Simulation summary

PBEsol predicts that a sheet of HfTiN2Cl2 has an average nearest-neighbor distance of 2.249 Å, a vertical height h between the lowest and highest atoms of 6.028 Å, a length of lattice vector a of 3.474 Å and a mean bond length between the Ti site and its 4 nearest neighbours of 2.037 Å. PBEsol gives Au2Ag3In5Bi2 (Cm) (on the lattice of Au2Ag3In5Sn2) an average nearest-neighbor distance of 2.835 Å and an average distance from the Bi site to its first coordination shell of 3.307 Å. PBEsol predicts that a sheet of ordered SnS1.25Se0.75 (+2.4% biaxial strain in its plane) has an average nearest-neighbor distance of 2.623 Å, a vertical height h between the lowest and highest atoms of 3.298 Å, a shortest bond length from Sn to its first coordination sphere of 2.584 Å and a distance from tin to the furthest atom in its first coordination sphere of 2.725 Å. PBE gives Nb2Zr3N5 (R-3m) (on the lattice of Hf2Zr3N5) an average nearest-neighbor distance of 2.280 Å and a mean bond length between the Nb site and its 6 nearest neighbours of 2.256 Å. PBE predicts that WMoN (R3m) (on the lattice of TaMoN) has an average nearest-neighbor distance of 2.194 Å and a mean bond length between the W site and its 3 nearest neighbours of 2.192 Å. PBE gives a sheet of Sb2Se3 (+1% biaxial strain in its plane) an average nearest-neighbor distance of 2.699 Å, a vertical height h between the lowest and highest atoms of 5.782 Å, a shortest bond length from Sb to its first coordination sphere of 2.605 Å and a distance from antimony to the furthest atom in its first coordination sphere of 3.125 Å. r²SCAN gives ordered Sn0.5Ge0.5 (Fmmm) (+1.2% shear strain between [100] and [010]) an average nearest-neighbor distance of 2.700 Å, a shortest bond length from Ge to its first coordination sphere of 2.580 Å and a distance from germanium to the furthest atom in its first coordination sphere of 2.821 Å. r²SCAN gives ZrP2S6 (Fdd2) (on the lattice of TiP2S6) an average nearest-neighbor distance of 2.075 Å and a mean bond length between the Zr site and its 6 nearest neighbours of 2.561 Å. PBEsol gives LaTi2AlO6 (Cm) (on the lattice of LaTi2SbO6) an average nearest-neighbor distance of 1.957 Å and a mean bond length between the Al site and its 2 nearest neighbours of 1.913 Å. r²SCAN gives HgZnSeTe (P3m1) (on the lattice of HgZnSTe) an average nearest-neighbor distance of 2.550 Å and a mean bond length between the Se site and its 4 nearest neighbours of 2.528 Å. PBEsol gives hcp potassium metal (remark: doubtful) an average nearest-neighbor distance of 4.646 Å, a length of lattice vector a of 4.652 Å, a lattice parameter c of 7.582 Å and a minimum nearest-neighbour distance for K of 4.646 Å. PBE gives tetragonal lanthanum orthovanadate (+2% biaxial strain in the (100) plane, other dimensions held) an average nearest-neighbor distance of 1.864 Å, a shortest bond length from V to its first coordination sphere of 1.734 Å and a distance from vanadium to the furthest atom in its first coordination sphere of 1.740 Å. r²SCAN gives Ge3Si8C (Cm) (-4.5% uniaxial strain along [100], other dimensions held) an average nearest-neighbor distance of 2.196 Å, a shortest bond length from C to its first coordination sphere of 1.925 Å and a distance from carbon to the furthest atom in its first coordination sphere of 2.110 Å. PBE+D3(BJ) predicts that 2H-WSSe (P63mc) (+1.5% shear strain between [1-100] and [11-20]) has an average nearest-neighbor distance of 2.447 Å, a shortest bond length from S to its first coordination sphere of 2.407 Å and a distance from sulfur to the furthest atom in its first coordination sphere of 2.417 Å. PBE gives Cd2ZnTe3 (P-3m1) (on the lattice of Pb2ZnTe3) an average nearest-neighbor distance of 3.127 Å and a mean bond length between the Cd site and its 6 nearest neighbours of 3.198 Å. rVV10 gives a sheet of GeSb2S2Te2 (-1.6% biaxial strain in its plane) an average nearest-neighbor distance of 2.819 Å, a vertical height h between the lowest and highest atoms of 11.13 Å, a shortest bond length from Sb to its first coordination sphere of 2.709 Å and a distance from antimony to the furthest atom in its first coordination sphere of 3.194 Å.